monoclinic MgZn2(AsO4)2 (P2_1/c) was studied in r2SCAN, where its mass density equals 4.20 g/cc, its signed distance to the hull of all other phases (positive above) equals -7 meV per atom and its cohesive energy equals 4.32 eV/atom.
monoclinic ordered Ta0.5Nb1.5Se (C2/m) was studied in r2SCAN, where its mass density equals 9.13 g/cc, its signed distance to the hull of all other phases (positive above) equals 11 meV per atom, its cohesive energy equals 5.99 eV/atom and its electronic DOS g(E_F) equals 0.50 per eV per atom.
Within r2SCAN+rVV10, triclinic Cu2ZnSnTeSe3 (P1) is found to have a mass density of 5.83 g/cc, a signed distance to the hull of all other phases (positive above) of 26 meV per atom and a cohesive energy of 3.40 eV/atom.
SrRu2B2 (I4/mmm) was studied in r2SCAN, where its mass density equals 6.17 g/cc, its signed distance to the hull of all other phases (positive above) equals -25 meV per atom, its cohesive energy equals 5.75 eV/atom and its electronic DOS g(E_F) equals 0.42 per eV per atom.
Within r2SCAN, orthorhombic ordered Cu2Te2.5Se0.5 (Pmmn) is found to have a mass density of 6.72 g/cc, a signed distance to the hull of all other phases (positive above) of 84 meV per atom, a cohesive energy of 2.96 eV/atom and an electronic DOS g(E_F) of 0.58 per eV per atom.
chalcopyrite AgInTe2 was studied in r2SCAN, where its mass density equals 5.82 g/cc, its signed distance to the hull of all other phases (positive above) equals -43 meV per atom and its cohesive energy equals 2.83 eV/atom. As measured, it has a density of 6.05 g/cm³ (chalcopyrite, 298 K) and a cohesive energy of 2.68 eV per atom (heat of atomization).
Within r2SCAN+rVV10, rhombohedral calcium sulfide (Ca4S3) (R-3m) is found to have a mass density of 2.36 g/cc, a signed distance to the hull of all other phases (positive above) of 43 meV per atom, a cohesive energy of 4.67 eV/atom and an electronic DOS g(E_F) of 0.18 per eV per atom.
hexagonal indium tantalum sulfide (InTaS2) (P-6m2) was studied in r2SCAN+rVV10, where its mass density equals 7.29 g/cc, its signed distance to the hull of all other phases (positive above) equals -42 meV per atom, its cohesive energy equals 5.31 eV/atom and its electronic DOS g(E_F) equals 0.33 per eV per atom.
Within r2SCAN, Ta9Nb18CuB36 (Imm2) (no spin) is found to have a mass density of 9.26 g/cc, a cohesive energy of 7.17 eV/atom and an electronic DOS g(E_F) of 0.291 per eV per atom.
Within r2SCAN+rVV10, hexagonal intermetallic ThGa2 (P6/mmm) is found to have a mass density of 9.37 g/cc, a signed distance to the hull of all other phases (positive above) of 6 meV per atom, a cohesive energy of 4.88 eV/atom and an electronic DOS g(E_F) of 0.19 per eV per atom.
Within r2SCAN, CeCo3Cu2 (P6/mmm) is found to have a mass density of 8.61 g/cc, a signed distance to the hull of all other phases (positive above) of 22 meV per atom, a cohesive energy of 4.39 eV/atom and an electronic DOS g(E_F) of 0.63 per eV per atom.
Within r2SCAN, ThIr2Si2 (I4/mmm) is found to have a mass density of 13.03 g/cc, a signed distance to the hull of all other phases (positive above) of 37 meV per atom, a cohesive energy of 7.03 eV/atom and an electronic DOS g(E_F) of 0.35 per eV per atom.
Within r2SCAN+U, Zn4Ni5Te3O18 (C2/c) is found to have a mass density of 6.20 g/cc and a signed distance to the hull of all other phases (positive above) of 6 meV per atom.
monoclinic titanium nitride (Ti6N5) (C2/m) was studied in r2SCAN+rVV10, where its mass density equals 5.26 g/cc, its signed distance to the hull of all other phases (positive above) equals -30 meV per atom, its cohesive energy equals 6.79 eV/atom and its electronic DOS g(E_F) equals 0.44 per eV per atom.
orthorhombic intermetallic Pr2Cu5Al5 (Pmmm) was studied in r2SCAN, where its mass density equals 6.00 g/cc, its signed distance to the hull of all other phases (positive above) equals 96 meV per atom and its electronic DOS g(E_F) equals 0.48 per eV per atom.
NaUO3 (Pnma) was studied in r2SCAN+U, where its mass density equals 7.27 g/cc and its signed distance to the hull of all other phases (positive above) equals -56 meV per atom. As measured, it has a density of 7.2 g/cm³ (orthorhombic CaTiO3 type, X-ray density, X-ray powder diffraction).
orthorhombic barium rhodium antimonide (BaRhSb2) (Cmcm) was studied in PBEsol, where its mass density equals 7.59 g/cc, its signed distance to the hull of all other phases (positive above) equals -34 meV per atom and its electronic DOS g(E_F) equals 0.49 per eV per atom.
Within r2SCAN, orthorhombic intermetallic ScNbNi6 (Pmm2) is found to have a mass density of 8.29 g/cc, a signed distance to the hull of all other phases (positive above) of 31 meV per atom, a cohesive energy of 5.11 eV/atom and an electronic DOS g(E_F) of 0.47 per eV per atom.
Within r2SCAN, tetragonal intermetallic FeCo2 (I4/mmm) is found to have a mass density of 8.56 g/cc, a signed distance to the hull of all other phases (positive above) of 6 meV per atom, a cohesive energy of 4.83 eV/atom and an electronic DOS g(E_F) of 0.61 per eV per atom.
NaAlSi2O6 jadeite was studied in r2SCAN+rVV10, where its mass density equals 3.37 g/cc, its signed distance to the hull of all other phases (positive above) equals -29 meV per atom and its cohesive energy equals 6.22 eV/atom. In the lab, it shows a density of 3.3 g/cm³ (jadeite, 298 K).
orthorhombic intermetallic Y3Ru (Pnma) was studied in r2SCAN, where its mass density equals 5.69 g/cc, its signed distance to the hull of all other phases (positive above) equals -11 meV per atom, its cohesive energy equals 4.96 eV/atom and its electronic DOS g(E_F) equals 0.65 per eV per atom.
Within r2SCAN, tetragonal ordered FeGa0.2Al0.8 (P4/mmm) is found to have a mass density of 5.93 g/cc, a signed distance to the hull of all other phases (positive above) of 5 meV per atom, a cohesive energy of 4.28 eV/atom and an electronic DOS g(E_F) of 0.21 per eV per atom.
Within r2SCAN, cubic ZrP2O7 (Pa-3) is found to have a mass density of 2.90 g/cc, a signed distance to the hull of all other phases (positive above) of 18 meV per atom and a cohesive energy of 6.08 eV/atom. Experimentally, it has a density of 3.195 g/cm³ (X-ray).
Ca2Sb2O7 (Imma) was studied in r2SCAN+rVV10, where its mass density equals 5.21 g/cc, its signed distance to the hull of all other phases (positive above) equals -88 meV per atom and its cohesive energy equals 5.15 eV/atom.
chalcopyrite ZnSnSb2 was studied in r2SCAN+rVV10, where its mass density equals 5.70 g/cc, its signed distance to the hull of all other phases (positive above) equals -41 meV per atom and its cohesive energy equals 2.74 eV/atom. As measured, it has a density of 5.752 g/cm³ (chalcopyrite, X-ray).
chalcopyrite BeSnP2 was studied in r2SCAN, where its mass density equals 3.96 g/cc, its signed distance to the hull of all other phases (positive above) equals 4 meV per atom and its cohesive energy equals 3.75 eV/atom.
Within r2SCAN, RhInSb (F-43m) is found to have a mass density of 8.81 g/cc, a signed distance to the hull of all other phases (positive above) of 46 meV per atom, a cohesive energy of 3.89 eV/atom and an electronic DOS g(E_F) of 0.41 per eV per atom.
Within r2SCAN+rVV10, tetragonal lutetium niobium germanide (LuNbGe) (P4/nmm) is found to have a mass density of 9.45 g/cc, a signed distance to the hull of all other phases (positive above) of -42 meV per atom, a cohesive energy of 5.88 eV/atom and an electronic DOS g(E_F) of 0.37 per eV per atom.
Within r2SCAN, Sm2(SeO3)3 (P-1) is found to have a mass density of 5.34 g/cc and a signed distance to the hull of all other phases (positive above) of -30 meV per atom.
Within r2SCAN, tetragonal titanium tantalum carbide (Ti4TaC5) (I4/m) is found to have a mass density of 6.94 g/cc, a cohesive energy of 7.44 eV/atom and an electronic DOS g(E_F) of 0.20 per eV per atom.
Ba2SrAl3N5 (P-1) (no spin) was studied in r2SCAN, where its mass density equals 4.96 g/cc and its cohesive energy equals 4.92 eV/atom.
Within r2SCAN+rVV10, monoclinic NdSeCl (P2_1/c) is found to have a mass density of 4.95 g/cc and a signed distance to the hull of all other phases (positive above) of 42 meV per atom.